First-principles data

[LAK with a full core hole on r2SCAN geometries] amorphous InGaZnO4, O atom (neighbours Ga at 1.84 Å (which has 4 O), In at 2.06 Å (4 O), In at 2.22 Å (6 O); 2.46 Å from the defect) at an O vacancy (charge +2; the missing O was bonded to 2 In and 1 Ga; nearest metals Ga at 2.1 Å, In at 2.5 Å, In at 2.5 Å, Ga at 2.6 Å and Ga at 3.3 Å) (remark: such values missed their lab check; a learned potential made the glass): chemical shift of the O K absorption edge onset vs. the same atom with the defect absent = -0.41 eV, defect-induced shift of the same atom's O K-edge absorption centroid = -0.06 eV